Simulation summary

- the gas-phase dissociative ionization e⁻ + GeCl3(OMe) → GeCl3⁺ + OCH3 + 2 e⁻: PBE0-D3(BJ)//ωB97X-D3(BJ) (remark: not checked against measurements) E_th (thermochemical, 0 K) 11.93 eV
- gas-phase dissociative ionization e⁻ + ZrMe4 → ZrMe3⁺ + CH3 + 2 e⁻: r2SCAN-D4//ωB97X-D3(BJ) (remark: not checked against measurements) E_th (thermochemical, 0 K) 9.27 eV
- dissociative electron attachment to gas-phase C2H5 producing CH3⁻ and CH2, parent molecule: ethyl radical: B2GP-PLYP-D3(BJ)//ωB97X-D3(BJ) (remark: not checked against measurements) E_th (thermochemical, 0 K) 4.23 eV
- gas-phase ion-pair formation e⁻ + InH3(NHMe2) → InH2(NHMe2)⁺ + H⁻ + e⁻: r2SCAN-D4//ωB97X-D3(BJ) (remark: not checked against measurements) E_th (thermochemical, 0 K) 7.93 eV
- gas-phase dissociative ionization e⁻ + BMeEt → BEt⁺ (rearranged) + CH3 + 2 e⁻: PBE0-D3(BJ)//ωB97X-D3(BJ) (remark: not checked against measurements) E_th (thermochemical, 0 K) 11.66 eV
- gas-phase ion-pair formation e⁻ + HfCp2(OMe)2 → HfCp2(OMe)⁺ + OCH3⁻ + e⁻: r2SCAN-D4//ωB97X-D3(BJ) (remark: not checked against measurements) E_th (thermochemical, 0 K) 8.24 eV
- gas-phase dissociative electron attachment e⁻ + AlMeCl2 → AlMeCl⁻ + Cl: ωB97M-V//ωB97X-D3(BJ) (remark: not checked against measurements) E_th (thermochemical, 0 K) 3.59 eV
- dissociative ionization of gas-phase CF2 by electron impact to give CF⁺ + F + 2e⁻: ωB97M-V//ωB97X-D3(BJ) E_th (thermochemical, 0 K) 14.47 eV